When GaAlInB5N8 [Pm] is calculated with GLLB-SC, the hole mass (harmonic mean over directions) is 1.005 m_e.
We ran PBEsol on cubic LaAlO3 [Pm-3m] (+2.4% biaxial strain in the (111) plane, other dimensions held) and found that its hole mass (harmonic mean over directions) is 0.904 m_e, its energy relative to the unstrained cell is 18.28 meV/atom and its mean in-plane stress, positive in tension is 11.15 GPa.
We ran PBEsol on La2O2Se [P-3m1] (uniaxially strained by +2% along [0001], zero transverse strain) and found that its hole mass (harmonic mean over directions) is 0.906 m_e, its energy relative to the unstrained cell is 3.994 meV/atom and its uniaxial stress, positive in tension is 3.187 GPa.
We ran r²SCAN+SOC on B2NP [P-4m2] and found that its hole mass (harmonic mean over directions) is 0.307 m_e.
We ran GLLB-SC on InGa4YN6 [P3m1] and found that its hole mass (harmonic mean over directions) is 0.690 m_e.
When Sn2SbNbO6 [Amm2] is calculated with rev-vdW-DF2, the hole mass (harmonic mean over directions) is 0.604 m_e.
We ran r²SCAN+rVV10 on Pb2ScNbO6 [P4/mmm] (remark: doubtful) and found that its hole mass (harmonic mean over directions) is 0.492 m_e.
We ran PBE on LiBaBi [P-62m] and found that its hole mass (harmonic mean over directions) is 0.143 m_e, its shear modulus (Hill average) is 15.57 GPa, its Young's modulus (Hill average) is 38.98 GPa, its elastic constant C11 is 38.33 GPa and its elastic constant C12 is 16.77 GPa.